| Compound | Space group | System | Theory | Remark | Theoretical band gap [eV] | measured |
|---|---|---|---|---|---|---|
| PdPbS4 | P2/m | on the lattice of PdSnS4 | rev-vdW-DF2 | - | 0.00 | - |
| Sc6PtSe2 | P-62m | on the lattice of Sc6PtTe2 | r²SCAN+SOC | - | 0.00 | - |
| BaSrPt2Zn3 | Cm | on the lattice of BaSrPt2Al3 | HSEsol | - | 0.00 | - |
| C4Hf2SiTi | P3m1, no. 156 | P3m1-ordered, unlike-pair fraction 20% | evGW0@r²SCAN | - | 1.26 | - |
| Ag2Au2Ga | P4/mbm, no. 127 | - | TASK | - | 0.00 | - |
| La3O8 | P-62m, no. 189 | - | TASK | - | 0.00 | - |
| Gd2LaOSn | P4/mmm, no. 123 | - | PBEsol | not the ground state | 0.00 | - |
| OPt3Zr | Pm-3m, no. 221 | constrained to the Ti3ZrO lattice | rMS-RPBEl | - | 0.00 | - |
| C28H22O2S4 | P21/c | at 2 GPa | DD-r²SCANH | - | 1.86 | - |
| AgFeO4 | I-4, no. 82 | biaxially strained by -0.8% in the (100) plane | PBEsol | - | 0.00 | - |
| CaPt2ZnSi | P4/nmm | - | AM05 | - | 0.00 | - |
| Ag3KS2Se2Zr | Cmm2, no. 35 | - | r²SCAN0 | - | 3.05 | - |
| Al3AsInSb3 | P3m1, no. 156 | constrained to the GaAl3AsSb3 lattice | HSE06 | - | 1.10 | - |
| Ba3O7Ti2 | Imm2, no. 44 | - | PBEsol | - | 2.05 | - |
| Cd2Ge3O8 | C2/m, no. 12 | [100] axis strained by +2.4%, remaining dimensions unchanged | r2SCAN | - | 2.18 | - |
| AgLaO4Ti | P4/nmm, no. 129 | - | B1WC | - | 2.82 | - |
| CsCl-type lanthanum antimonide | - | - | HSE12 | - | 0.00 | LaSb (NaCl type, Fm-3m): band gap = 0 eV (a metal, no gap) |
| Ba4CuAgO8 | Cmmm | - | r2SCAN | - | 0.00 | - |
| Cu2Pt | P-3m1, no. 164 | - | WC | - | 0.00 | - |
| ClLa2O4Sm | P4/mmm, no. 123 | - | HSE12s | - | 0.00 | - |
| Cu4La2P3 | I-4m2, no. 119 | constrained to the La2Pd4P3 lattice | HSE06 | - | 0.00 | - |
| AlAsPSb | Pmm2, no. 25 | - | LDA | - | 0.00 | - |
| Pd2Ti | I4/mmm, no. 139 | uniaxial strain ∥ [100]: +3% | HSE12s | - | 0.00 | - |
| InAu2Sb | P4/mmm | - | HSE06 | - | 0.00 | - |